When monoclinic TaVSe₅ [Pm, No. 6] is calculated with r2SCAN+rVV10, the hole effective mass (harmonic mean over directions) is 1.275 mₑ.